{"formula": "Ti5Sb3", "case": "thin film exposing the (101) face, about 7 Å thick", "xc": "OFR2", "mean density of states in a window of roughly ±0.2 eV centred on EF [states/eV per atom]": 1.024}
{"formula": "tetragonal Sn2Co", "sg": "I4/mcm", "case": "Bi_Co center, 1 in 8", "xc": "DFT (LDA)", "remark": "doubtful: it includes the strain energy of another functional's geometry", "substitutional energy [eV]": 2.99}
{"formula": "(110)-oriented tetragonal ordered PbSe0.5Te0.5 surface", "sg": "I4_1/amd", "case": "8.9 Å film", "xc": "hybrid DFT (HSE06)", "average distance from each atom to its closest neighbor [Å]": 2.906, "slab thickness between the outermost nuclei [Å]": 7.122, "separation of the closest pair of atoms [Å]": 2.853}
{"formula": "rhombohedral Pb2AlNaO6", "sg": "R3", "xc": "TASK", "electron band mass [m_e]": 0.34}
{"formula": "cubic Sn3C5", "sg": "P-43m", "xc": "PBEsol+SOC", "mean density of states in a window of roughly ±0.4 eV centred on EF [states/eV per atom]": 0.223}
{"formula": "L12 FeNi3", "sg": "Pm-3m", "case": "Ga_Ni center, 1 in 24", "xc": "DFT (r2SCAN)", "mean density of states in a window of roughly ±0.4 eV centred on EF [states/eV per atom]": 0.643, "DOS spin polarization near EF [%]": -56.43, "cell spin magnetic moment [μ_B]": 40.64, "maximum atom-resolved spin moment [μ_B]": 3.214}
{"formula": "(110)-oriented cubic GaCuPdHf surface", "sg": "F-43m", "case": "8.8 Å film", "xc": "r2SCAN+SOC", "surface energy σ [J/m2]": 1.69}
{"formula": "orthorhombic Rb2KCs3S6", "sg": "Imm2", "xc": "optB88-vdW", "remark": "doubtful", "harmonic average of the effective mass of holes over crystal directions [m_e]": 2.982}